DFT results

Formula; Space group; Case; Functional; Remark; Result; experiment
InScN2; P3m1; -2% uniaxial strain along [1-100]; DFT-PBEsol; doubtful; hole mass (harmonic mean over directions) 0.504 m_e; -
InGaSe2; P3m1; +0.75% biaxial strain in the (0001) plane; PBEsol+D3(BJ); doubtful: the gap is so narrow that the bands may be inverted; hole mass (harmonic mean over directions) 0.132 m_e; -
B4 magnesium oxide; -; (11-20) biaxial strain, ε = +3%; DFT-PBEsol; -; "hole mass (harmonic mean over directions) 0.992 m_e; energy relative to the unstrained cell 10.55 meV/atom; mean in-plane stress, positive in tension 5.099 GPa"; -
W3MoS8; Imm2; +2% biaxial strain in the (010) plane; DFT-PBE; -; hole mass (harmonic mean over directions) 0.594 m_e; -
WMo3O12; -; freestanding sheet, biaxial strain ε∥ = +2%; DFT-PBE; doubtful; hole mass (harmonic mean over directions) 1.590 m_e; -
Cs2NaAuCl6; I4/mmm, #139; +2.4% biaxial strain parallel to (110), zero out-of-plane strain; PBE+D3(BJ); doubtful; hole mass (harmonic mean over directions) 2.216 m_e; -
InScAl2O6; I-42m, #121; -; DFT-PBE; -; hole mass (harmonic mean over directions) 0.985 m_e; -
Sc3InN4; P-43m; -0.5% biaxial strain in the (111) plane; DFT-PBE; doubtful; hole mass (harmonic mean over directions) 3.560 m_e; -
silicon carbide (SiC); P-6m2, #187; -; r2SCAN+rVV10; doubtful; hole mass (harmonic mean over directions) 0.753 m_e; SiC (phase not stated): hole mass 1 m_e
Ag2GaAlO4; C2/m; on the lattice of Na2GaAlO4; RPBE; doubtful; hole mass (harmonic mean over directions) 1.029 m_e; -
LuSi2NbO8; I-4m2, #119; -; DFT-PBEsol; doubtful; hole mass (harmonic mean over directions) 2.283 m_e; -
SnGe3TeSe3; Pm, #6; -; DFT (LDA); -; hole mass (harmonic mean over directions) 0.301 m_e; -